DFT results

PBE+U gives ordered Rb0.5K0.5FeF3 [P4/mmm] a unit-cell parameter a of 5.921 Å and a c lattice constant of 4.262 Å.
GGA-PBEsol gives the cesium lithium copper oxide CsLi2CuO2 [I4/mmm] an E_f of -1.25 eV atom⁻¹.
PET-OMAD-S (machine-learned potential) gives Pd2GeSi [Pmc21] (+1.5% biaxial strain in the (001) plane) a cell volume per atom of 15.4 Å³ per atom.
PBE+D2 gives wurtzite BeSe [P63mc] a cell volume per atom of 17.1 Å³ per atom.